DFT results

Q: What does r2SCAN on HSE06 geometries give for a substitutional Re impurity at the Ga site (Re_Ga) in monoclinic gallium oxide (charge +3, spin 1/2, on the Ga site with 6 O at a mean 2.00 Å, about Cs symmetry, nucleus: Ga with 4 O at 1.81 to 1.92 Å, 3.42 Å from the atom with the most spin, mean of 2 alike) (remark: the isotropic part lacks core polarization; in a test radical the isotropic part was over 25% off the all-electron value)?
A: The isotropic ⁶⁹Ga hyperfine coupling a is 65.4 MHz and the axial ⁶⁹Ga hyperfine coupling b (A∥ = a + 2b) is 4.46 MHz.

Q: What does DD-PBE0 on HSE06 geometries give for a complex of a substitutional Cd impurity at the Ga site and a substitutional Sc impurity at the Ga site (Cd_Ga–Sc_Ga) in alpha-gallium nitride (charge 0, spin 1/2, about Cs symmetry, nucleus: Ga with 4 N at 1.89 to 1.96 Å, 3.92 Å from the atom with the most spin, mean of 2 alike) (remark: the isotropic part lacks core polarization)?
A: The isotropic ⁶⁹Ga hyperfine coupling a is -11.9 MHz and the axial ⁶⁹Ga hyperfine coupling b (A∥ = a + 2b) is -0.28 MHz.